{"formula": "In4Al2As5N", "sg": "Cm", "xc": "DFT-PBE", "alloy formation enthalpy from the Cmc21 parent compounds In2AlN3 and In2AlAs3 [meV/atom]": 54.12}